rhodium silicide (RhSi) (Pnma, no. 62), V impurity, rich limits from the elemental reference phases or the onset of spontaneous vacancy formation, neglecting secondary compound phases; PBEsol on r2SCAN geometries (remark: the same calculation in r2SCAN missed its lab check; this route is in doubt); Rh-rich equilibrium activation enthalpy of diffusion via V_Rh, with its most stable site as the zero of energy: 6.53 eV; equilibrium activation energy for diffusion by the Rh vacancy mechanism, relative to its most stable site (Si-rich limit): 3.85 eV
RhAl intermetallic (Pm-3m, no. 221), Li impurity, rich limits from the elemental reference phases or the onset of spontaneous vacancy formation, neglecting secondary compound phases; r²SCAN (remark: this method missed its lab check; this route is in doubt); Rh-rich equilibrium activation enthalpy of diffusion via V_Rh, with its most stable site as the zero of energy: 8.45 eV; equilibrium activation energy for diffusion by the Rh vacancy mechanism, relative to its most stable site (Al-rich limit): 3.51 eV